Q: What does derived from AMSET without the carriers' screening of phonons (r2SCAN's bands fitted to HSE06's, with spin-orbit coupling), and from the phonons' Boltzmann equation (r2SCAN+rVV10) give for SiTe (silicon monotelluride) (No. 36)?
A: The peak n-type ZT at 300 K with the calculated lattice thermal conductivity is 0.0423.

Q: What does derived from AMSET without the carriers' screening of phonons (r2SCAN's bands fitted to HSE06's, with spin-orbit coupling), and from the phonons' Boltzmann equation (r2SCAN) give for pyrite-type CdSe2?
A: The peak n-type ZT at 300 K with the calculated lattice thermal conductivity is 0.2009.

Q: What does derived from AMSET without the carriers' screening of phonons (r2SCAN's bands fitted to HSE06's, with spin-orbit coupling), and from the phonons' Boltzmann equation (r2SCAN) give for AgGa2AsSe2 (No. 119)?
A: The peak n-type ZT at 300 K with the calculated lattice thermal conductivity is 0.075.

Task: estimate the derived from AMSET without the carriers' screening of phonons (r2SCAN's bands fitted to HSE06's, with spin-orbit coupling), and from the phonons' Boltzmann equation (r2SCAN+rVV10) result for Ta2S9 (P-1).
Answer: peak n-type ZT at 300 K with the calculated lattice thermal conductivity 0.056

Q: What does derived from AMSET without the carriers' screening of phonons (r2SCAN's bands fitted to HSE06's, with spin-orbit coupling), and from the phonons' Boltzmann equation (r2SCAN) give for Cd2Sn2AsP3 (No. 5)?
A: The peak n-type ZT at 300 K with the calculated lattice thermal conductivity is 0.0171.

Task: estimate the derived from AMSET without the carriers' screening of phonons (r2SCAN's bands fitted to HSE06's, with spin-orbit coupling), and from the phonons' Boltzmann equation (r2SCAN+rVV10) result for arsenopyrite-type RuSbTe.
Answer: peak n-type ZT at 300 K with the calculated lattice thermal conductivity 0.0358

Q: What does derived from AMSET without the carriers' screening of phonons (r2SCAN's bands fitted to HSE06's, with spin-orbit coupling), and from the phonons' Boltzmann equation (r2SCAN+rVV10) give for chalcopyrite magnesium germanium arsenide?
A: The peak n-type ZT at 300 K with the calculated lattice thermal conductivity is 0.0152.

Task: estimate the derived from AMSET without the carriers' screening of phonons (r2SCAN's bands fitted to HSE06's, with spin-orbit coupling), and from the phonons' Boltzmann equation (r2SCAN+rVV10) result for Ba3ThTe7 (No. 44).
Answer: peak n-type ZT at 300 K with the calculated lattice thermal conductivity 0.347

Q: What does derived from AMSET without the carriers' screening of phonons (r2SCAN's bands fitted to HSE06's, with spin-orbit coupling), and from the phonons' Boltzmann equation (r2SCAN) give for chalcopyrite zinc tin arsenide (No. 122) (temperature: 300)?
A: The peak n-type ZT at 300 K with the calculated lattice thermal conductivity is 0.0189.

Task: estimate the derived from AMSET without the carriers' screening of phonons (r2SCAN's bands fitted to HSE06's, with spin-orbit coupling), and from the phonons' Boltzmann equation (r2SCAN) result for wurtzite-derived orthorhombic zinc tin nitride (No. 33).
Answer: peak n-type ZT at 300 K with the calculated lattice thermal conductivity 0.0034

Q: What does derived from AMSET without the carriers' screening of phonons (r2SCAN's bands fitted to HSE06's, with spin-orbit coupling), and from the phonons' Boltzmann equation (r2SCAN) give for Zn2GeS4 (No. 121)?
A: The peak n-type ZT at 300 K with the calculated lattice thermal conductivity is 0.0053.

Q: What does derived from AMSET without the carriers' screening of phonons (r2SCAN's bands fitted to HSE06's, with spin-orbit coupling), and from the phonons' Boltzmann equation (r2SCAN+rVV10) give for Bi2SeS2 (R-3m)?
A: The peak n-type ZT at 300 K with the calculated lattice thermal conductivity is 0.0381.

Task: estimate the derived from AMSET without the carriers' screening of phonons (r2SCAN's bands fitted to HSE06's, with spin-orbit coupling), and from the phonons' Boltzmann equation (r2SCAN) result for Zn2TeS (No. 8).
Answer: peak n-type ZT at 300 K with the calculated lattice thermal conductivity 0.0083

Q: What does derived from AMSET without the carriers' screening of phonons (r2SCAN's bands fitted to HSE06's, with spin-orbit coupling), and from the phonons' Boltzmann equation (r2SCAN+rVV10) give for Cu2ZnSiTe2S2 (C2)?
A: The peak n-type ZT at 300 K with the calculated lattice thermal conductivity is 0.0522.